Within DFT-PBEsol, KTlSeS in Ima2 (+2.25% [010] uniaxial strain) is found to have a calculated E$_{g}$ of 1.3 eV.

Within r2SCAN+rVV10, Sc4AsS3 in I4/mmm is found to have a calculated E$_{g}$ of 0.0 eV.

Within r2SCAN+D3(BJ), HfPtSe$_{3}$Te in P3m1 ((0001) in-plane biaxial strain of +1.5%) (remark: doubtful: the gap is so narrow that the bands may be crossed or inverted) is found to have a calculated E$_{g}$ of 0.1 eV.

Within DFT-r2SCAN, NbPtTl in F$\bar{4}$3m is found to have a calculated E$_{g}$ of 0.9 eV.

Within DFT-PBEsol, Sn4Si3C in P3m1 (+2.25% biaxial strain in the (0001) plane) is found to have a calculated E$_{g}$ of 0.0 eV.

Within DFT-HSE06, CsI$_{2}$ in C2/m is found to have a calculated E$_{g}$ of 2.6 eV.

AgCuF$_{6}$ in P312 (+3.6% shear, axes [11$\bar{2}$0] and [1$\bar{1}$00]) was studied in DFT-HSE06, where its calculated E$_{g}$ equals 2.2 eV.

Within DD-RSH-CAM, Cs2Y2S3Te in P3m1 (-4.5% biaxial strain in the (0001) plane) is found to have a calculated E$_{g}$ of 1.5 eV.